Sr3LaBi2 (Immm) by vdW-DF (remark: doubtful: it includes the strain energy of another functional's geometry) => energy of mixing from Sr2Bi and La2Bi in the I4/mmm structure 40.31 meV/atom